Computed values

## beta-gallia, defect pair of In replacing Ga and In replacing Ga (In(Ga)–In(Ga)), q = 0, 6-fold coordinated Ga site, host Ga–O bond lengths 1.94–2.07 Å
r2SCAN results
average partial charge from Bader analysis of 2 gallium atoms 4.1 Å away from the defect center: 2.00 e
average partial charge from Bader analysis of 2 oxygen atoms 4.7 Å away from the defect center: -1.30 e

## zinc-blende GaAs (F-43m), Be on Ga's site next to Te on As's site, charge 0, atom: Ga with 3 As at 2.43 Å and 1 Te at 2.67 Å, 2.7 Å from the defect
r2SCAN results
ground-state q_Bader(Ga): 0.65 e
defect-induced change in the Bader charge on gallium: -0.02 e

## GaN (gallium(III) nitride), defect pair of Sc replacing Ga and Ge replacing Ga (Sc(Ga)–Ge(Ga)), q = +1
r2SCAN results
Bader charge of one Ga atom 3.6 Å from the defect center: 1.61 e
average partial charge from Bader analysis of 4 gallium atoms 4.2 Å away from the defect center: 1.62 e
Bader charge of one Ga atom 4.8 Å from the defect center: 1.62 e